Computed values

Calculations on NbVW₂ in #65 with r2SCAN meta-GGA yield a mean atomic volume of 15.7 A^3/atom.

With DFT (PBEsol), we obtain for Sc₂RuZn₂ in #139 a min. optical phonon freq. at Γ (imag. as negative) of 111.5 cm⁻¹.